SevenNet-l3i5 (machine-learned potential) run on YGeTaO6 (space group P312) finished: energy relative to the P-31c order = 1.734 meV/atom